Simulation summary

planar-constrained hexagonal h-Al$_{0.75}$Sc$_{0.25}$N with 16.7% of the cations replaced by Ga, in-plane lattice fixed to that of wurtzite (0001) at -2% biaxial strain, one Al$_{28}$Sc$_{12}$Ga$_{8}$N$_{48}$ special quasirandom structure by DFT-PBEsol (remark: not checked against measurements) => a 3.168 Å, cell length c 4.667 Å